With r2SCAN meta-GGA, we obtain for interstitial ruthenium diffusion in ditungsten nitride (No. 141) a Bader charge of Ru (at the transition state) of -0.55 e, a magnetic moment of Ru (at the transition state) of 0 μB, a relaxation volume (at the transition state) of 25.4 Å³, a shortest Ru-W distance (at the transition state) of 2.21 Å and a shortest Ru-N distance (at the transition state) of 2.35 Å. With r2SCAN meta-GGA, we obtain for an Ru atom dissolved interstitially in amorphous SrTiO₃ (net charge +2, mean of the cells) (remark: a learned potential made the glass) a Bader charge of Ru (at the transition state of migration) of 0.96 e, a net spin moment (at the transition state of migration) of 1 μB, a distance from Ru to its nearest atom (at the transition state of migration) of 1.85 Å and a strain energy of the glass (at the transition state of migration) of 4.38 eV. With r²SCAN on r²SCAN+rVV10 geometries, we obtain for a Ru atom (in C5H5Ru; bonded to 5 C, and to 3 Rh of the surface) of reacted RuCp2 (split into C5H5Ru (on Rh) and C5H5 (on Rh)) on bare Rh(111) surface (θ = 1.01 nm⁻²) (remark: other products may be lower) a Bader charge of Ru (ground state) of 0.37 e, a Bader charge of Ru (with the core hole, counting its charge) of 0.06 e and an adsorbate's gain of Bader electrons with the core hole (which overstates the charge transfer) of 1.18. Calculations on an extra Ru atom in amorphous Y2O3 (charge +1, mean over cells' lowest sites) with r2SCAN meta-GGA (remark: a learned potential made the glass) yield a Bader charge of Ru of 0.51 e and a net spin moment of 1 μB. Calculations on a Ru atom (bonded to 4 O) of intact adsorbed RuO4 on bare Pd(111) surface (θ = 0.95 nm⁻²) with r²SCAN on r²SCAN+rVV10 geometries yield a Bader charge of Ru (ground state) of 1.95 e, a Bader charge of Ru (with the core hole, counting its charge) of 1.45 e and an adsorbate's gain of Bader electrons with the core hole (which overstates the charge transfer) of 1.14. Calculations on a surface Ru atom (bonded to 9 Ru, and to O of the adsorbate; 0.1 Å above the adsorbate-free surface's top heavy atom; one of 2 alike) beside intact adsorbed 2,2,6,6-tetramethyl-3,5-heptanedione (enol) on bare Ru(0001) surface (θ = 0.63 nm⁻²) with r²SCAN on r²SCAN+rVV10 geometries yield a Bader charge of Ru (ground state) of 0.11 e, a Bader charge of Ru (with the core hole, counting its charge) of -0.17 e and a range of the initial-state Ru 3d5/2 shifts over the like atoms (highest less lowest) of 0.16 eV. Calculations on an Ru atom dissolved interstitially in amorphous La₂O₃ (q = 0, ensemble mean over amorphous models, lowest-energy site in each) with r2SCAN meta-GGA (remark: a learned potential made the glass; charge or spin leaves the guest in some cells) yield a Bader charge of Ru of 0.25 e. Calculations on a Ru atom (in HO4Ru; bonded to H and 4 O, and to 2 Si of the surface) of reacted RuO4 (split into HO3Ru (with H from the slab, on Si) and O (on Si)) on H-terminated Si(110) (one H per top-layer Si atom) (θ = 0.80 nm⁻²) with r²SCAN on r²SCAN+rVV10 geometries (remark: other products may be lower) yield a Bader charge of Ru (ground state) of 0.68 e, a Bader charge of Ru (with the core hole, counting its charge) of 0.35 e and an adsorbate's gain of Bader electrons with the core hole (which overstates the charge transfer) of 0.90. With r2SCAN meta-GGA, we obtain for an Ru atom dissolved interstitially in amorphous TiSi₂O₆ (q = 0, ensemble mean over amorphous models, lowest-energy site in each) (remark: a learned potential made the glass) a Bader charge of Ru of 0.58 e and a net spin moment of 1 μB.